Computed values

We ran ωB97M-V//ωB97X-D3(BJ) on gaseous VOF2⁻ (anion of: difluorooxovanadium) and found that its spin multiplicity of the lowest electronic state is 3. When gaseous Ru(OH)4 (name: tetrahydroxoruthenium) is calculated with ωB97M-V//ωB97X-D3(BJ), the spin multiplicity of the lowest electronic state is 1. We ran ωB97M-V//ωB97X-D3(BJ) on gaseous SnCl3 and found that its spin multiplicity M of the ground electronic state is 2. We ran ωB97M-V//ωB97X-D3(BJ) on gaseous TaH (name: tantalum monohydride) (remark: a ground state's spin is unsure) and found that its spin multiplicity of the lowest electronic state is 3. We ran ωB97M-V//PBE0-D3(BJ) on gaseous Co(dmae)3 (dmae: 2-dimethylaminoethoxo) (remark: a ground state's spin is unsure) and found that its ground-state spin multiplicity, M = 2S + 1 is 3. When gaseous Ru(acac)2(CO)2⁺ (cation of: bis(acetylacetonato)dicarbonylruthenium) is calculated with ωB97M-V//ωB97X-D3(BJ), the spin multiplicity of the lowest electronic state is 2. We ran ωB97M-V//ωB97X-D3(BJ) on gaseous Ta(OEt)⁻ (anion of: ethoxotantalum) and found that its spin multiplicity of the lowest electronic state is 4. When gaseous Ru(CO)4(NH3) is calculated with ωB97M-V//PBE0-D3(BJ), the ground-state spin multiplicity, M = 2S + 1 is 1. We ran ωB97M-V//ωB97X-D3(BJ) on gaseous TaClBr3⁻ (anion of: tribromochlorotantalum) and found that its spin multiplicity of the lowest electronic state is 3. We ran ωB97M-V//PBE0-D3(BJ) on gaseous PEt and found that its ground-state spin multiplicity, M = 2S + 1 is 3. We ran ωB97M-V//ωB97X-D3(BJ) on gaseous Mo(PMe3) (name: (trimethylphosphine)molybdenum) (remark: a ground state's spin is unsure) and found that its spin multiplicity of the lowest electronic state is 7. When gaseous Mo(SiH2Cl)Cl3 is calculated with ωB97M-V//ωB97X-D3(BJ), the spin multiplicity M of the ground electronic state is 3. We ran ωB97M-V//PBE0-D3(BJ) on gaseous MoHBr4 and found that its ground-state spin multiplicity, M = 2S + 1 is 2. When gaseous ZrEt3 is calculated with ωB97M-V//PBE0-D3(BJ), the ground-state spin multiplicity, M = 2S + 1 is 2. When gaseous RhCp(PMe3)⁻ (anion of: (cyclopentadienyl)(trimethylphosphine)rhodium) is calculated with ωB97M-V//ωB97X-D3(BJ), the spin multiplicity of the lowest electronic state is 2. When gaseous OsBr3⁺ (cation of: osmium tribromide) is calculated with ωB97M-V//ωB97X-D3(BJ), the spin multiplicity of the lowest electronic state is 3. When gaseous Sn(NEtMe)⁻ (anion of: (ethylmethylamido)tin) is calculated with ωB97M-V//ωB97X-D3(BJ), the spin multiplicity of the lowest electronic state is 3. We ran ωB97M-V//PBE0-D3(BJ) on gaseous GeF3 and found that its ground-state spin multiplicity, M = 2S + 1 is 2. When gaseous Mo(PMe3)⁻ (anion of: (trimethylphosphine)molybdenum) is calculated with ωB97M-V//ωB97X-D3(BJ), the spin multiplicity of the lowest electronic state is 6. We ran ωB97M-V//ωB97X-D3(BJ) on gaseous VOBr (name: bromooxovanadium) and found that its spin multiplicity of the lowest electronic state is 3. We ran ωB97M-V//ωB97X-D3(BJ) on gaseous Fe(OAc)2⁻ (rearranged, anion of: bis(acetato)iron) and found that its spin multiplicity of the lowest electronic state is 4. When gaseous IrCl2Br (name: bromodichloroiridium) is calculated with ωB97M-V//ωB97X-D3(BJ), the spin multiplicity of the lowest electronic state is 3. We ran ωB97M-V//ωB97X-D3(BJ) on gaseous CoF3⁻ (anion of: cobalt trifluoride) and found that its spin multiplicity of the lowest electronic state is 4. We ran ωB97M-V//ωB97X-D3(BJ) on gaseous Sb(SiH3) (name: (silyl)antimony) and found that its spin multiplicity of the lowest electronic state is 3. We ran ωB97M-V//ωB97X-D3(BJ) on gaseous Mo(EtCp)(NO)⁻ (anion of: (ethylcyclopentadienyl)(nitrosyl)molybdenum) and found that its spin multiplicity of the lowest electronic state is 4. We ran ωB97M-V//PBE0-D3(BJ) on gaseous Cr(iPr-fmd)3 (iPr-fmd: N,N'-diisopropylformamidinato) and found that its ground-state spin multiplicity, M = 2S + 1 is 4. When gaseous Mo(CH3N(CH3)NH)Cl3 is calculated with ωB97M-V//ωB97X-D3(BJ), the spin multiplicity M of the ground electronic state is 3. We ran ωB97M-V//ωB97X-D3(BJ) on gaseous VCl3(OEt)⁺ (cation of: trichloro(ethoxo)vanadium) and found that its spin multiplicity of the lowest electronic state is 1. When gaseous V(OiPr)3⁻ (anion of: triisopropoxovanadium) is calculated with ωB97M-V//ωB97X-D3(BJ), the spin multiplicity of the lowest electronic state is 4. When gaseous Pd(acac)2 (acac: acetylacetonato) is calculated with ωB97M-V//PBE0-D3(BJ), the ground-state spin multiplicity, M = 2S + 1 is 1. We ran ωB97M-V//PBE0-D3(BJ) on gaseous Ru(CO)4(PF3) and found that its ground-state spin multiplicity, M = 2S + 1 is 1. We ran ωB97M-V//ωB97X-D3(BJ) on gaseous W(NH2) (name: amidotungsten) (remark: a ground state's spin is unsure) and found that its spin multiplicity of the lowest electronic state is 4.